Computed values

With MEAM (force field), we obtain for MoSi2-type PdTi2 (space group I4/mmm) (biaxial ε_∥ = +0.75%, (001) plane) (remark: doubtful: it relaxed to a cell whose proportions differ from the given one's by over 8%; without LO-TO splitting) a top zone-centre optical mode of 265 cm^-1.
With DFT-r2SCAN, we obtain for Mg5Na (space group P-62m) (remark: doubtful) an enthalpy of mixing ΔH_mix with respect to pure P63/mmc sodium and P63/mmc magnesium of 65.74 meV per atom.